DFT-HSE06 run on Cu3Au-type VIr3, In_{V}, 1 in 8 finished: N(E) within ~0.4 eV of EF = 0.362 states/eV per atom